Calculated properties

When V_O in α-Al2O3 [R-3c] (charge +1, spin 1/2, about C2 symmetry, nucleus: O with 4 Al at 1.83 to 2.02 Å, 3.48 Å from the atom with the most spin, mean of 2 alike) is calculated with HSE06, the atomic p spin population ρp (PAW sphere) is 0.010 electrons.